{"formula": "bare W(110) surface", "case": "reaction HfCp(OMe)3 → C8H13HfO3* + H* (by C-H scission; HfCp(OMe)3 = (cyclopentadienyl)trimethoxohafnium) at a full inhibitor layer of acetic acid (bound by AcOH → C2H3O2* + ½ H2; 7.4 per nm²), less one molecule per cell,, 1.48 nm² periodic slab model", "xc": "rev-vdW-DF2//r²SCAN+rVV10", "remark": "not checked against measurements", "activation barrier (from the adsorbed state) [eV]": 2.01}
{"formula": "wurtzite-structure (B4) CoO(0001) with 5.7 bridging OH per nm², standing in for the native oxide of cobalt", "case": "reaction MoO2Cl2 → MoO2Cl* + Cl* at a full inhibitor layer of aniline (bound by aniline + OH* → C6H6N* + H2O; 3.6 per nm²), less one molecule per cell,, 1.40 nm² periodic slab model", "xc": "HSE06-D3(BJ)//r²SCAN+rVV10", "remark": "not checked against measurements; other bonds change too", "reaction energy (from the separated reactants to the adsorbed products) [eV]": -3.47}
{"formula": "bare Ru(10-10)", "case": "full inhibitor layer of (dimethylamino)trimethylsilane (bound by SiMe3(NMe2) → SiC5H14N* + ½ H2), 0.92 nm² cell, 2.2 molecules per nm²", "xc": "r²SCAN+rVV10", "remark": "this method missed its lab check on layers' densities and losses", "mean reaction energy per molecule [eV]": -1.18}
{"formula": "bare Cu(111) surface", "case": "reaction Hf(MeCp)2Me2 → Hf(MeCp)Me2* + MeCp* (Hf(MeCp)2Me2 = dimethylbis(methylcyclopentadienyl)hafnium), 1.48 nm² periodic slab model", "xc": "r²SCAN+rVV10", "remark": "not checked against measurements", "reaction energy (from the separated reactants to the adsorbed products, with the surface annealed) [eV]": -1.25}
{"formula": "H-passivated Ge(100)-2×1 with each dimer atom bonded to one H", "case": "reaction Ge-H* + Si2H6 → Ge-SiH3* + SiH4, 1.28 nm² periodic slab model", "xc": "rev-vdW-DF2//r²SCAN+rVV10", "remark": "r2SCAN+rVV10 missed its lab check on barriers; other bonds change too", "activation barrier (from the adsorbed state) [eV]": 1.79, "transition-state energy (relative to the separated reactants) [eV]": 1.44}
{"formula": "bare (100) face of TiN", "case": "MoCl5 adsorbed on a full inhibitor layer of benzaldehyde (bound by benzaldehyde → benzaldehyde*; 2.2 per nm²), 1.78 nm² periodic slab model", "xc": "r²SCAN+rVV10", "shortest distance from the molecule's Cl to the surface's Ti [Å]": 2.46, "height of the precursor's Mo above the undisturbed layer's top heavy atom [Å]": 0.2, "net Bader charge of the adsorbed molecule [e]": -1.50}
{"formula": "amorphous WO3 with 4.1 OH per nm² (a model of tungsten's native oxide), carrying the product of Ru(PhEt)(Et-chd) → Ru(PhEt)* + Et-chd", "case": "reaction Ru(PhEt)* + H2 → RuH(PhEt·H)*, 1.46 nm² cell", "xc": "optB88-vdW//r²SCAN+rVV10", "remark": "not checked against measurements; its electronic state is in doubt; one patch of a glass that a learned potential made; the precursor's own reaction is doubtful", "reaction energy (from the separated reactants to the adsorbed products) [eV]": 0.14}
{"formula": "Si0.5Ge0.5(100) with OH on each dimer's Si and H on its Ge, on alternate sides of the row", "case": "reaction O-H* + MoOCl4 → O-MoOCl3* + HCl, 1.22 nm² periodic slab model", "xc": "optB88-vdW//r²SCAN+rVV10", "remark": "not checked against measurements; one random arrangement of the alloy", "reaction energy (from the separated reactants to the adsorbed products) [eV]": -1.15, "reaction energy (from the separated reactants to the separated products) [eV]": -0.95, "desorption energy of the gaseous product [eV]": 0.20}
{"formula": "a-SiO2 with an OH site density of 4.1 sites/nm²", "case": "reaction O-H* + Ru(EtCp)2 → O-Ru(EtCp)* + EtCpH (Ru(EtCp)2 = bis(ethylcyclopentadienyl)ruthenium) at a full inhibitor layer of phenylphosphonic acid (bound by PhPO3H2 + OH* → PC6H6O3* + H2O; 3.4 per nm²), less one molecule per cell,, at a gas pressure of 10 Pa, in a 1.45 nm² simulation cell", "xc": "transition-state theory on ωB97M-V//r²SCAN+rVV10", "remark": "not checked against measurements; from a constrained structure, not a true saddle; one patch of a glass that a learned potential made; the slab has a lower form; with estimated vibrations", "Arrhenius activation energy of the reaction from the adsorbed state (250 °C) [eV]": 2.46, "log10 of the rate constant of the reaction from the adsorbed state in s⁻¹ (250 °C)": -12.6, "log10 of the reaction probability per collision (250 °C)": -23.5}
{"formula": "bare Co(0001)", "case": "bis(ethylbenzene)molybdenum adsorbed, 1.47 nm² cell", "xc": "RPBE//r²SCAN+rVV10", "remark": "not checked against measurements; a structure isn't fully relaxed; the adsorbed molecule has a nearly broken bond", "molecular adsorption energy (negative if bound) [eV]": 1.40}
{"formula": "a-HfO2 with an OH site density of 6.7 sites/nm²", "case": "reaction O-H* + HfCl4 → O-HfCl3* + HCl at a full inhibitor layer of phenylphosphonic acid (bound by PhPO3H2 + OH* → PC6H5O3* + H* + H2O; 3.3 per nm²), 1.19 nm² periodic slab model", "xc": "ωB97M-V//r²SCAN+rVV10", "remark": "not checked against measurements; an unconfirmed saddle; one patch of a glass that a learned potential made", "transition-state energy (relative to the separated reactants) [eV]": -0.19, "activation barrier (from the adsorbed state) [eV]": 1.21, "shift of the transition-state energy by the inhibitor (inhibited less uninhibited surface, each at its best site) [eV]": 1.42}
{"formula": "4H-SiC(0001):H (one Si–H bond per topmost Si)", "case": "reaction Si-H* + Ru(PhEt)(Et-chd) → Si-Ru(Et-chd)(PhEt·H)* (Ru(PhEt)(Et-chd) = (1-ethyl-1,4-cyclohexadiene)(ethylbenzene)ruthenium), 0.98 nm² periodic slab model", "xc": "r²SCAN+rVV10", "remark": "on the hexagonally stacked one of this polytype's two terraces", "H-C distance at the transition state (a bond that the reaction forms) [Å]": 1.35, "Ru-Si distance at the transition state (a bond that the reaction forms) [Å]": 2.42, "Si-H distance at the transition state (a bond that the reaction breaks) [Å]": 2.62, "lower bound on the transition state's imaginary frequency [cm-1]": 293}
{"formula": "Si(100)-(2×1) with one Si–NH2 and one Si–H per dimer and all Si–NH2 sites along the same edge of the row", "case": "reaction [C4H9S]* + MoO2Cl2 → Cl* + [C4H9S]MoO2Cl at a full inhibitor layer of butanethiol (bound by BuSH + NH2* → C4H9S* + NH3; 3.4 per nm²), at a gas pressure of 10 Pa, in a 1.18 nm² simulation cell", "xc": "transition-state theory on rev-vdW-DF2//r²SCAN+rVV10", "remark": "not checked against measurements; an unconfirmed saddle; with estimated vibrations", "Arrhenius activation energy of the reaction from the adsorbed state (400 °C) [eV]": 1.16, "log10 of the rate constant of the reaction from the adsorbed state in s⁻¹ (400 °C)": 1.7, "log10 of the reverse rate constant in s⁻¹ (400 °C)": 3.0, "log10 of the reaction probability per collision (400 °C)": -13.3}
{"formula": "amorphous Si2N2O surface terminated with 1.7 NH2, 3.4 OH and 3.4 NH groups per nm²", "case": "reaction O-[C3H9Si]* + Ru(EtCp)2 → O-Ru(EtCp)* + [C3H9Si]EtCp (Ru(EtCp)2 = bis(ethylcyclopentadienyl)ruthenium) at a full inhibitor layer of (dimethylamino)trimethylsilane (bound by SiMe3(NMe2) + H* → SiC3H9* + C2H7N; 2.5 per nm²), less one molecule per cell,, at a gas pressure of 10 Pa, in a 1.18 nm² simulation cell", "xc": "transition-state theory on HSE06-D3(BJ)//r²SCAN+rVV10", "remark": "not checked against measurements; a higher saddle may lie on the way; from a constrained structure, not a true saddle; its edge-sharing tetrahedra may be unusually reactive; one patch of a glass that a learned potential made; the slab has a lower form; with estimated vibrations", "log10 of the net rate per site in s⁻¹, ignoring competing reactions (150 °C)": -44.5, "log10 of the net rate per site in s⁻¹, ignoring competing reactions (250 °C)": -36.3, "log10 of the net rate per site in s⁻¹, ignoring competing reactions (350 °C)": -30.7}
{"formula": "amorphous MoO3 with 4.1 OH per nm² (a model of molybdenum's native oxide)", "case": "reaction O-H* + MoO2Cl2 → O-MoO2Cl* + HCl at a full inhibitor layer of bis(dimethylamino)dimethylsilane (bound by SiMe2(NMe2)2 + H* → SiC4H12N* + C2H7N; 2.0 per nm²), less one molecule per cell,, 1.46 nm² cell, gas at 10 Pa", "xc": "transition-state theory on rev-vdW-DF2//r²SCAN+rVV10", "remark": "not checked against measurements; one patch of a glass that a learned potential made; with estimated vibrations", "log10 of the net rate per site in s⁻¹, ignoring competing reactions (250 °C)": 1.7, "log10 of the net rate per site in s⁻¹, ignoring competing reactions (400 °C)": 1.2, "log10 of the net rate per site in s⁻¹, ignoring competing reactions (550 °C)": 0.9}
{"formula": "distorted cubic TaN(100), bare", "case": "reaction butanal → C4H7O* + H* (by C-H scission, with the H going to the surface's N), at a gas pressure of 10 Pa, in a 1.54 nm² simulation cell", "xc": "transition-state theory on optB88-vdW//r²SCAN+rVV10", "remark": "r2SCAN+rVV10 missed its lab check on sticking probabilities; a bond of the adsorbed molecule is much longer than in the gas; its electronic state is in doubt; the ideal slab's distortion is peculiar to this cell; the product can fall back, so it assumes a further step that takes 1 s", "log10 of the net rate per site in s⁻¹, ignoring competing reactions (150 °C)": -13.3, "log10 of the net rate per site in s⁻¹, ignoring competing reactions (250 °C)": -10.9, "log10 of the net rate per site in s⁻¹, ignoring competing reactions (350 °C)": -9.3, "log10 of the net rate per site in s⁻¹, ignoring competing reactions (450 °C)": -8.2}